[LAK on r2SCAN geometries] amorphous In-Ga-Zn-O (In:Ga:Zn = 1:3:2), Ga atom (bonded to 5 O; 3.12 Å from the defect) at interstitial H (charge +1; as a hydroxyl; nearest metals Zn at 2.4 Å, In at 2.5 Å, In at 2.8 Å, Ga at 2.9 Å and Zn at 2.9 Å) (remark: such values missed their lab check; a learned potential made the glass; the sign means little, as η is near 1): ⁷¹Ga quadrupole coupling C_Q (eQV_zz/h) = 12.2 MHz